Calculated properties

| Compound | Symmetry | System | Theory | Calculated largest E$_g$ near the Fermi energy [eV] | Calculated electronic gap between occupied and empty levels [eV] | lab value |
|---|---|---|---|---|---|---|
| MgO | Fm-3m | Te substituting for Mg, 1 in 27 | hybrid DFT (HSE06) | 2.644 | 2.644 | undoped MgO (Fm-3m): band gap = 7.6 eV |